DFT results

| Compound | Space group | Method | Result |
|---|---|---|---|
| SrMn3(AsO4)3 | Imma | hybrid DFT (HSE06) | largest sphere-integrated Mn moment magnitude 4.24 μB |
| LaIrIn4 | Cmcm | DFT (r2SCAN) | bare Drude plasma energy 4.22 eV; lowest principal unscreened plasma frequency 3.08 eV; lowest plasmon excitation energy 12.22 eV; −ε1/ε2 at 633 nm 0.22; solar energy absorption of an opaque layer 38 %; luminous transmittance of a 10 nm thick film 23 % |
| SrCo6O11 | P63/mmc | r2SCAN+U | splitting between the top valence band and the next same-spin band 0.00 eV |
| Dy2CuGe6 | Amm2 | DFT (r2SCAN) | partial DOS of Dy 5d states at EF per eV and Dy atom 0.28; partial DOS of Cu 3d states at EF per eV and Cu atom 0.066; partial DOS of Ge 4s states at EF per eV and Ge atom 0.024; partial DOS of Ge 4p states at EF per eV and Ge atom 0.17 |